DFT results

* ZnO (P63mc) with Tl on 2.78% of the Zn sites (1.2×10²¹ cm⁻³), periodic array of neutral dopants, at the undoped r2SCAN lattice, no spin-orbit coupling: LAK on r²SCAN geometries (remark: not checked against measurements; its carriers are neither clearly free nor bound) mean energy of the majority-spin Tl s level in the conduction band (above the valence band edge) 1.49 eV, bottom of the majority-spin Tl s level in the conduction band (above the valence band edge) 1.30 eV, top of the majority-spin Tl s level in the conduction band (above the valence band edge) 1.59 eV, filling of the majority-spin Tl s level in the conduction band 91 %, share on Tl of the majority-spin Tl s level in the conduction band 31 %